{"formula": "clean Ru(0001) surface", "case": "reaction MoCl5 → MoCl4* + Cl* at a full inhibitor layer of trimethoxy(propyl)silane (bound by Si(nPr)(OMe)3 → SiC6H15O3* + ½ H2; 1.9 per nm²), in-plane cell area 1.57 nm²", "xc": "r²SCAN+rVV10", "remark": "not checked against measurements; the inhibitors move aside, over an unknown barrier", "ΔE_r for forming the adsorbed products from the non-interacting reactants [eV]": -4.68}